Formula	Space group	Case	Functional	Bulk modulus [GPa]	experimental value
CaGaGeH	#156	-	DFT (PBEsol)	56	-
B2 rhodium aluminide	-	-	DFT-LDA	227	-
AlBP2	#115	[100] axis strained uniaxially by +1%	DFT (PBEsol)	113	-
D022 TiAl3	I4/mmm	-	DFT (PBEsol)	112	bulk modulus = 105.6 GPa (tI8, polycrystal, average of single-crystal constants)
HfMoN2	#187	-	SevenNet-l3i5 (machine-learned potential)	376	-
B2 CaCd	-	-	DFT (PBE)	32	-
ordered Si0.5Ge0.5	#44	-	PET-OMAD-S (machine-learned potential)	71	-
FeB-type LaSi	Pnma	-	PET-OMAD-S (machine-learned potential)	66	-